Calculated properties

amorphous HfO2 with 6.7×10¹⁴ OH/cm², reaction [C2H5O]* + Hf(NMe2)4 → NMe2* + [C2H5O]Hf(NMe2)3 (Hf(NMe2)4 = tetrakis(dimethylamido)hafnium) at a full inhibitor layer of ethanol (bound by EtOH + OH* → C2H5O* + H2O; 5.9 per nm²), less one molecule per cell,, slab cell with a surface area of 1.19 nm²
functional: rev-vdW-DF2//r²SCAN+rVV10
remark: not checked against measurements; a higher saddle may lie on the way; an unconfirmed saddle; one patch of a glass that a learned potential made
saddle-point energy relative to the isolated reactants: 1.67 eV
barrier height measured from the adsorbed state: 2.37 eV